| crystal | space group | case | method | hole mass (harmonic mean over directions) [m_e] | energy relative to the unstrained cell [meV/atom] | uniaxial stress, positive in tension [GPa] |
|---|---|---|---|---|---|---|
| ScGaAlN3 | I4mm | ε_[110] = +1.5%, uniaxial | DFT (PBE) | 0.332 | 1.620 | 3.479 |